Simulation summary

SrPt2GaAl (100) (space group #119), 8.4 Å film; WC; WF 3.30 eV
InAl5P2As4 (space group #6), neutral vacancy on the arsenic sublattice (site 3 of 4), 24-atom cell, from the pure elements; HSE06 (remark: doubtful: it includes the strain energy of another functional's geometry); E_form 3.73 eV
YPtSn (10-10) (space group #189), 12.9 Å film; r2SCAN; density of electronic states g(E) within roughly 0.2 eV on either side of the Fermi level 0.493 states/eV per atom
Tl2CuAsO4 (space group #4), silicon incorporated on the arsenic sublattice, 1 in 4; evGW0@r2SCAN; calculated largest spacing between adjacent energy levels near the Fermi level 2.986 eV; calculated energy of the lowest unoccupied state relative to the highest occupied state 2.986 eV
Sn3Ge3Si (space group #8), nitrogen incorporated on the germanium sublattice (site 3 of 6), 8.33% N; r2SCAN; density of electronic states g(E) within roughly 0.4 eV on either side of the Fermi level 0.165 states/eV per atom
CaNb3O8 (space group #1), titanium incorporated on the niobium sublattice (site 3 of 3), 1 in 9; r2SCAN; ΔE_sub -1.92 eV
Mn2CoNi9 (space group #123), molybdenum incorporated on the manganese sublattice, 1 in 8; PBEsol; density of electronic states g(E) within roughly 0.4 eV on either side of the Fermi level 1.140 states/eV per atom; spin polarisation near the Fermi level -27.32 %; total magnetic moment per cell 48.26 μB; maximum local spin moment 3.264 μB
Cs2BrClF12 (space group R-3); r2SCAN (remark: doubtful); harmonic mean of the directional hole effective masses 6.010 m_e
Sr2ScO3Cl (100) (space group #129), 4.1 Å film; HSE06; conduction band minimum below the vacuum level 1.79 eV
YbCdSn (10-10) (space group #189), 6.5 Å film; r2SCAN; specific surface energy 1.02 J m⁻²
Cs2NiBr5 (space group I4mm); PBEsol (remark: doubtful: the gap is so narrow that the bands may be inverted); harmonic mean of the directional hole effective masses 1.306 m_e
GaAlSb2 (110) (space group #122), 8.7 Å film; HSE06; ⟨dNN⟩ 2.650 angstrom; film thickness (nucleus to nucleus) 7.124 angstrom; shortest interatomic contact 2.637 angstrom